Simulation summary

| Crystal | Symmetry | System | Functional | Remark | Result |
|---|---|---|---|---|---|
| MoTi2 | I4/mmm | (001) face, slab thickness = 4.7 Å | DFT-r2SCAN | - | near-Fermi-level density of states (DOS, window half-width ≈ 0.2 eV) 1.324 states/eV per atom |
| ruthenium diboride | - | (100)-oriented film, ≈10 Å thick, Ru → Co substitution at the outermost Ru sites | DFT-PBEsol | - | work function φ 5.08 eV |
| Ti2AlKO6 | C2/c | (110) face, slab thickness = 13.5 Å | DFT-r2SCAN | - | ionization potential 6.32 eV |
| Cu4AuCa2As3 | P-4m2 | - | DFT-PBEsol | - | calculated band gap 0.00 eV |
| BiSb3Se8 | P1 | - | MS-PBEl | - | electron effective mass m* 0.21 m0 |
| GaSeS | P1 | - | SCAN+rVV10 | - | calculated largest E_g near the Fermi energy 1.117 eV; calculated energy separation between the highest filled and lowest empty states 1.117 eV |
| Zn2Cu3Mg | - | (10-10)-oriented film, slab thickness of about 11 Å | SG4 | - | work function φ 4.18 eV |
| Ga7P2As2Sb3 | P1 | Cd_Ga (next to 4 Sb), sublattice concentration 1/14 | BLYP+D3(BJ) | doubtful: it includes the strain energy of another functional's geometry | substitution energy 0.91 eV |
| Al3Ag4 | R3 | Ag_Al^0, cell size N_atoms = 28 | DFT-r2SCAN | - | near-Fermi-level density of states (DOS, window half-width ≈ 0.4 eV) 0.258 states/eV per atom |
| MnRu2As | Fm-3m | neutral Ru vacancy, 32-atom cell | PBEsol+DMFT | - | max. long-lived d moment (PM state) 3.644 μ_B; instantaneous d-shell moment (maximum over sites) 3.786 μ_B |
| AlIrTaLi | F-43m | Ta_Li^0, 32-atom supercell, referenced to the pure elements | DFT (LDA) | doubtful: it includes the strain energy of another functional's geometry | formation enthalpy 2.09 eV |
| AuCu | Pm-3m | - | r2SCAN+SOC | - | near-Fermi-level density of states (DOS, window half-width ≈ 0.4 eV) 0.271 states/eV per atom |
| SnSiGe2 | Pmc21 | - | r2SCANh | - | calculated largest E_g near the Fermi energy 0.507 eV; calculated energy separation between the highest filled and lowest empty states 0.507 eV |
| Hg3Se2Te | Cc | As_Te, sublattice concentration 1/6 | PET-MAD-S 1.6 (machine-learned potential) | - | substitution energy 0.90 eV |
| NiBaGe2 | R-3m | (11-20) face, slab thickness = 8.1 Å | DFT-r2SCAN | - | mean distance to the closest neighbouring atom 2.640 Å; slab thickness d between the centres of the outermost atoms 6.749 Å; shortest interatomic distance 2.379 Å |
| Te2As2Se | - | Bi_Te in a sheet, sublattice concentration 1/24 | DFT-r2SCAN | - | mean dopant–neighbour distance over the 3 closest atoms 2.800 Å |